Tl3OAt in P63/mmc, (10-10) surface, 12.4 Å film by r2SCAN meta-GGA -> CBM depth below vacuum 3.30 eV
MgRh₂Al in P4/mmm, substitutional Cd impurity at the Mg site, 1 in 8 by HSE06 hybrid DFT -> DOS near EF (about ±0.4 eV) 0.240 states/eV per atom